Simulation summary

1. reaction Ti(N(CH3)2)N* → Ti(N(CH3)2)* + N* on N/Ti-terminated TiN(100): rev-vdW-DF2 stretched Ti-N bond length in the TS geometry (bond breaking) 3.36 Å, absolute value of the transition-state imaginary frequency, frozen slab 101 cm⁻¹, net Bader charge of the adsorbate at the transition state -0.47 e, zero-point energy correction to the forward activation energy -0.06 eV
2. reaction Ti(N(CH3)2)(Cp)* → Ti(Cp)* + N(CH3)2* on Si-terminated C54-TiSi2(111): rev-vdW-DF2 stretched Ti-N bond length in the TS geometry (bond breaking) 2.83 Å, absolute value of the transition-state imaginary frequency, frozen slab 54 cm⁻¹, net Bader charge of the adsorbate at the transition state 0.13 e, zero-point energy correction to the forward activation energy -0.02 eV
3. the reaction Ti(N(CH3)2)4* + H* → Ti(N(CH3)2)3* + HN(CH3)2* on Si-terminated TiSi(210) (axes b < c < a): rev-vdW-DF2 stretched Ti-N bond length in the TS geometry (bond breaking) 3.82 Å, length of the forming N-H bond in the transition state 1.49 Å, absolute value of the transition-state imaginary frequency, frozen slab 1152 cm⁻¹, net Bader charge of the adsorbate at the transition state -0.22 e, zero-point energy correction to the forward activation energy -0.04 eV
4. the reaction Ti(N(CH3)2)4* + H* → Ti(N(CH3)2)3* + HN(CH3)2* on Al-terminated γ-TiAl(110): rev-vdW-DF2 (remark: a lower path, on which other bonds change too, may exist) stretched Ti-N bond length in the TS geometry (bond breaking) 3.78 Å, length of the forming N-H bond in the transition state 1.51 Å, absolute value of the transition-state imaginary frequency, frozen slab 1220 cm⁻¹, net Bader charge of the adsorbate at the transition state -1.07 e, zero-point energy correction to the forward activation energy -0.09 eV